Calculated properties

Calculations on the removal of one surface atom as MgF2(g) on HF-covered MgO(100) (2.8 HF/nm², initially bare) (lateral cell area of 1.41 nm²) with rev-vdW-DF2//r2SCAN+rVV10 (remark: not checked against measurements; a rebuilt layer, which a real surface needn't reach; an upper bound) yield a ΔE_rem (minimum over sites found, any ligands supplied by the surface) of 3.78 eV.
Calculations on F/InP(110) with 8.2 F atoms nm⁻² adsorbed on the originally clean surface (lateral cell area of 1.47 nm²) with r2SCAN+rVV10 (remark: a rebuilt layer, which a real surface needn't reach) yield a Q_Bader (mean, before modification) of surface In that ends up bonded to 1 added F of 0.90 e, a ⟨q_Bader⟩ after modification, surface In coordinated by 1 added F of 1.22 e, a mean d(In–P) of intact back bonds, pre-modification, surface In receiving 1 added F of 2.538 Å and a mean In–P back-bond length after modification, intact back bonds of surface In bonded to 1 added F of 2.557 Å.
Calculations on the first transition state in the aqueous oxidation of the Si-H bond of Si-H at a corner of a ten-atom cage cut from silicon and capped with H, as on a (111) face (a cluster model of silicon) by HO2⁻ (3 further explicit waters, etchant at 1 mol/L, multistep oxidation; at this point: Si-O forms) with B3LYP-D4/C-PCM yield an interatomic distance r(Si-H) for the bond to the departing group of 1.496 Å, a magnitude of the imaginary wavenumber of 90 1/cm, a forming Si–O bond distance of 2.173 Å and a ∠(incoming group···central atom–leaving group) of 81 degrees.
With r2SCAN+rVV10, we obtain for HBr adsorption on Ge(100)-2×1 with a single H on each atom of every dimer (coverage 0.78 × 10¹⁴ cm⁻², molecular state) a closest nonbonded H···H contact between adsorbate and surface of 1.79 Å and a largest change in Br-H bond length on adsorption of 0.016 Å.
Calculations on the Ge(In)–F(i) center in bixbyite In2O3 (charge +1, spin 1/2, on the In site with 6 O at a mean 2.18 Å, about C1 symmetry, nucleus: In with 6 O at 2.10 to 2.37 Å, 2.37 Å from the atom with the most spin) with PBEsol on HSE06 geometries (remark: a lower, rearranged state exists) yield a ¹¹⁵In nuclear quadrupole coupling constant of -179 MHz and an integrated spin magnetization in the atom's Voronoi volume of -0.003 electrons.
With rev-vdW-DF2, we obtain for an ordered monolayer of the phosphonic acid C11H25O4P (R-PO(OH)2 → RPO3H* + H*, R = 11-hydroxyundecyl, H* on a surface anion) on bare Cu2O(111) (4.84 molecules per nm², 3 per cell) (remark: not checked against measurements; a non-stoichiometric surface may be more stable; not every molecule is bonded to the surface; protons moved, so the layer isn't quite the equation's product; includes a rearrangement of the surface) a monolayer formation energy per molecule from the uncoated substrate and the vapor (negative values favorable) of -2.90 eV and a ΔE_rxn per unit area (vs uncoated surface + gas, negative if exothermic) of -14.0 eV/nm².
Calculations on adsorbed BBB on the Al-terminated γ-TiAl(110) surface with r2SCAN+rVV10//rev-vdW-DF2 (remark: the same calculation in rev-vdW-DF2 missed its lab check; the slab's lower magnetic state isn't used) yield a reaction energy of formation from gaseous BH3 and gaseous H2 of -2.97 eV.
With ωB97M-V//ωB97X-D3(BJ), we obtain for the gas-phase dissociative ionization e⁻ + Mo(cod) → Mo⁺ + cod + 2 e⁻ (cod: 1,5-cyclooctadiene) (remark: not checked against measurements; far from the other functionals) a thermochemical threshold at 0 K of 8.48 eV.
Calculations on the reaction GaBr2* + F* + HBr(g) → GaBr3* + HF(g) at a top Ga atom (originally bonded to 3 F and 2 O) on β-Ga2O3(010) slab with a fluorinated surface holding 11.6 F per nm² (lateral cell area of 1.37 nm²) with RPBE//r2SCAN+rVV10 (remark: not checked against measurements; a state may be metastable; the surface is metastable, as it has a lower form) yield a reaction energy of the ligand uptake step of -0.43 eV.
With PBEsol ΔSCF on r2SCAN+rVV10 geometries, we obtain for a C atom (bonded to H and 2 C) of intact adsorbed acetylacetone (enol) on bare TiN(100) (coverage 0.86 per nm²) (remark: its lab check passed, but had no case like this) a C 1s core-electron binding energy (CEBE) from EF on a scale anchored to one measured line of 284.53 eV.
With ωB97M-V//ωB97X-D3(BJ), we obtain for the electron-induced heterolytic cleavage GeH(NH2)3 → Ge(NH2)3⁺ + H⁻ in the gas phase (remark: not checked against measurements) a thermochemical threshold at 0 K of 8.68 eV.
Calculations on the etch step (*GeH)(*Si)2Si(OH) + H2O(g) → (*Si)2Si(OH)2 + *GeH2 (H2O breaking the Si-Ge dimer bond) on Si0.5Ge0.5(100)(2×1) with two H per dimer (one on each atom) (scission of the 2.47 Å bond at the Si center initially coordinated by one O (1.66 Å), two Si (2.35, 2.36 Å) and one Ge (2.47 Å), 1.22 nm² cell) with transition-state theory on r2SCAN+rVV10 (remark: this method missed its lab check on barriers; one random arrangement of the alloy) yield a log10 of the elementary-step rate per free surface site in s⁻¹ from the gas at p = 1 Torr and T = 25 °C of -9.9, a log10 of the elementary-step rate per free surface site in s⁻¹ from the gas at p = 1 Torr and T = 250 °C of -4.8, a log10 of the elementary-step rate per free surface site in s⁻¹ from the gas at p = 1 Torr and T = 600 °C of -2.0, a log10 of the forward rate constant (s⁻¹) at 25 °C, starting from the adsorbed reactant of -7.0, a log10 of the forward rate constant (s⁻¹) at 250 °C, starting from the adsorbed reactant of 0.9 and a log10 of the forward rate constant (s⁻¹) at 600 °C, starting from the adsorbed reactant of 5.1.
Calculations on SiMe3(OEt) adsorbed on bare Mo(110) (coverage 0.89 × 10¹⁴ cm⁻², molecular state) with rev-vdW-DF2 yield a shortest adsorbate–surface O–Mo distance of 2.38 Å.
Calculations on the V(Al)–H(i) center in w-AlN (charge 0, spin 1, about Cs symmetry, nucleus: Al with 4 N at 1.87 to 1.89 Å, 1.89 Å from the atom with the most spin, mean of 2 alike) with HSE06 (remark: the isotropic part lacks core polarization) yield a principal ²⁷Al hyperfine coupling of smallest magnitude of -10.1 MHz, a ²⁷Al principal hyperfine constant Aii (middle in magnitude) of -12.4 MHz and a largest-magnitude principal value of the ²⁷Al hyperfine tensor of -12.8 MHz.
With rev-vdW-DF2, we obtain for CH4 adsorbed on Si-terminated C54-TiSi2(111) (remark: this method missed its lab check on binding energies) a Gibbs free energy change on adsorption (harmonic) at 200 °C and 10 Pa of 0.66 eV, a Gibbs free energy change on adsorption (harmonic) at 300 °C and 10 Pa of 0.81 eV and a Gibbs free energy change on adsorption (harmonic) at 400 °C and 10 Pa of 0.96 eV.
With r2SCAN + harmonic transition-state theory, we obtain for an additional O atom in a-Ta36Si14N50 (averaged over the simulated samples, no tunneling contribution) (remark: not checked against measurements; one hop may have a higher saddle; the chain of hops may not join up in DFT; the glass itself settled at a site, which makes this unsure; a cell of the glass isn't fully settled; leaves out a cell with no converged saddle; for H in metallic glasses such barriers are mostly above the measured ones; a learned potential made the glass; may be off by several orders of magnitude) a decimal logarithm of diffusivity D in m²·s⁻¹ at T = 25 °C of -51.5, a decimal logarithm of diffusivity D in m²·s⁻¹ at T = 100 °C of -42.5 and a decimal logarithm of diffusivity D in m²·s⁻¹ at T = 400 °C of -26.5.
Calculations on a Zn atom (bonded to 5 O; 3.97 Å from the defect) at interstitial H (charge -1; as a hydroxyl; nearest metals In at 2.5 Å, Zn at 2.7 Å, In at 2.7 Å, In at 2.8 Å and Zn at 3.1 Å) in amorphous In-Ga-Zn oxide (In:Ga:Zn = 3:1:1) with r2SCAN (remark: not checked against measurements; a learned potential made the glass; it may ionize in a larger cell; metals trap two of the electrons, and in HSE06 such forms are almost never as stable as charge +1; without the cell's charged background, about 0.2 eV higher per unit of positive charge; with the core hole its sign may differ) yield a Zn 1s binding energy shift without final-state effects, relative to the Zn average in the defect-free film of -0.78 eV and an initial-state contribution to the Zn 1s binding energy shift, referenced to the same atom with no defect present of -0.35 eV.
Calculations on a 3-layer stack of BN in Ab Ca Ab stacking (site letters run upward, anions uppercase, external field D/ε0 measured along the upward normal, nuclei fixed, step = V_above − V_below in vacuum once the external field's own potential is taken out) with LDA (remark: not checked against measurements) yield a step in electrostatic potential at an applied E-field of 2 V nm⁻¹ of 1249.7 mV.
Calculations on tetragonal (P42/nmc) Hf0.5Zr0.5O2:Sb with Sb at a cation-site fraction of 12.5% and compensating V_O at an O-site fraction of 3.12% (relaxed lattice parameters and positions (zero stress), one Hf14Zr14Sb4O62 SQS, no configurational averaging) with PBEsol (remark: not checked against measurements; the tetragonal cell is distorted, and is tetragonal only on average) yield a mean optical dielectric constant of 5.59.
With r2SCAN-D4//ωB97X-D3(BJ), we obtain for the gas-phase dissociative electron attachment e⁻ + IrMeF2 → IrMeF⁻ (rearranged) + F (remark: not checked against measurements; a ground state's spin is unsure) a thermochemical threshold at 0 K of 2.49 eV.
Calculations on an O atom (bonded to 3 In and 1 Zn at 1.99 to 2.28 Å) (the lower in coupling of 2 such) in amorphous InGaZnO_x (In/Ga/Zn molar ratio 10/1/1) (defect-free, melt-quenched sample 2) with r2SCAN (remark: such values missed their lab check; a learned potential made the glass) yield a nuclear quadrupole coupling constant C_Q of ¹⁷O of -1.30 MHz and an EFG asymmetry parameter η of 0.55.
With PBEsol, we obtain for La-substituted wurtzite AlN (16.7% of all cation sites) with substitution limited to every second c-plane cation layer (relaxed lattice, Al40La8N48 simulation cell, single ferroelectric domain) (remark: the same calculation in r2SCAN+rVV10 missed its lab check) a piezoelectric tensor component d33 of 6.3 pm/V, a piezoelectric tensor component d31 of -3.0 pm/V, a piezoelectric tensor component d15 of -9.7 pm/V and a clamped-film piezoelectric coefficient d33,f along c of 4.24 pm/V.
Calculations on the gas-phase reaction SiF3(NHEt) → SiHF3 + HN=CHMe with transition-state theory on ωB97M(2)//PBE0-D3(BJ) (remark: not checked against measurements) yield a log10 of the first-order rate coefficient at the high-pressure limit, in s⁻¹, at 200 °C of -21.6, a log10 of the first-order rate coefficient at the high-pressure limit, in s⁻¹, at 300 °C of -15.6 and a log10 of the first-order rate coefficient at the high-pressure limit, in s⁻¹, at 400 °C of -11.3.
With scalar-relativistic CCSD(T), we obtain for an isolated neutral Si–Ca atom pair (state: lowest found, energy reference: free atoms) (remark: not checked against measurements) a two-body interaction energy at 1.6 Å separation of 7.749 eV, a two-body interaction energy at 1.8 Å separation of 4.039 eV, a two-body interaction energy at 2 Å separation of 2.123 eV, a two-body interaction energy at 2.2 Å separation of 0.349 eV and a two-body interaction energy at 2.4 Å separation of -0.691 eV.
With rev-vdW-DF2, we obtain for adsorbed SiI3 on Si-terminated tetragonal WSi2(112) a nearest-neighbour distance from adsorbate Si to surface Si of 2.35 Å and a d_max(I-Si) within the adsorbate of 2.49 Å.
With RPBE//rev-vdW-DF2, we obtain for the SiH2N(CH3)2* → SiHN(CH3)2* + H* step on the Si-terminated RhSi(011) slab (MnP prototype, axes b < a < c) an activation energy (Ea) relative to the adsorbed reactant state of 0.46 eV.
Calculations on Si-Si oxidation in the SiF3-SiH3 silicon cluster model by H2O2(aq) (3 additional explicit water molecules, 1 M etchant, stepwise oxidation) with ωB97M-V/SMD//B3LYP-D4 (remark: this method missed its lab check) yield a gas-phase electronic term ΔE‡_gas of the Gibbs energy of activation at 25 °C of -17.4 kJ/mol, a solvation part of ΔG_act (continuum model, T = 25 °C) of 23.4 kJ/mol, a zero-point energy contribution to the Gibbs free energy of activation at 25 °C of 2.3 kJ/mol, a ΔH‡_thermal (25 °C, excl. ZPE) of -2.2 kJ/mol and a −TΔ‡S (25 °C) of 57.0 kJ/mol.
Calculations on interstitial O2 in a-InGaZnO with In:Ga:Zn = 2:1:2 (adjacent to a void, where the charge 0 state is a triplet O2 molecule with no metal bound to either O) with HSE06 (remark: a learned potential made the glass; not checked against measurements, and a related check on crystals missed; one site in one model) yield a (0/2-) level's depth below the conduction band minimum of 0.04 eV, a (0/1-) level's depth below the conduction band minimum of 0.26 eV and a (1-/2-) level's depth below the conduction band minimum of -0.18 eV.
With r2SCAN, we obtain for vacancy-compensated Al-doped Pca2₁ HfO2, Al on 6.25% of cation sites and vacancies on 1.56% of O sites ((111) film, -2% biaxial strain, Hf30Al2O63 SQS cell, homogeneous polarization switching via the tetragonal phase) (remark: the same calculation in r2SCAN+rVV10 missed its lab check; the polar phase is strongly distorted; the tetragonal structure is distorted; real films switch at far lower fields) an intrinsic coercive field from the maximum slope of the switching path, forward of 21.9 MV/cm and an intrinsic Ec from the steepest slope of the path (backward) of 7.5 MV/cm.
Calculations on monoclinic (P21/c) HfO2 with Ge on 25% of the cation sites (stress-free, one quasi-random Hf24Ge8O64 cell) with HSE06 (remark: the monoclinic phase is strongly distorted) yield a mean strain-clamped static permittivity, electronic plus ionic of 19.9, a lowest eigenvalue of the clamped static dielectric tensor of 15.0, an intermediate principal value of the clamped static dielectric tensor of 19.7 and a highest principal static k value at fixed strain of 25.0.
Calculations on polar orthorhombic (Pca21) HfO2 with Y on 12.5% of the cation sites and compensating vacancies on 3.12% of the O sites ((111) film at +2% biaxial strain, one quasi-random Hf28Y4O62 cell) with LDA (remark: not checked against measurements; the polar phase is strongly distorted) yield a unit-cell parameter a of 5.211 Å, a b-axis lattice constant of 5.060 Å and a cell parameter c of 5.087 Å.
With r2SCAN on r2SCAN+rVV10 geometries, we obtain for the reaction Si-Si + NH3 → Si-NH2 + H-Si of one molecule with one Si-Si bond in hydrogenated amorphous silicon, with 10% H (modelled as H12Si108) (at one 2.45 Å bond picked for a low product, with the attacked Si bonded to 1 H and 3 Si, and the leaving Si to 4 Si at angles of 109°, 119° and 122° to the bond) (remark: barely checked against measurements; a learned potential made the glass; other bonds change too; probably about 0.2 eV too low, to judge by coupled cluster on molecules; the highest of 2 saddles; includes the molecule's move from another atom, where it may react more easily) an activation energy relative to the molecule's lowest-energy state next to the bond of 1.83 eV.